Computed values

formula & symmetry & theory & CBM effective mass [m_0] \\
\hline
FeSb4O12 & P1 & r2SCAN+U & 32.00 \\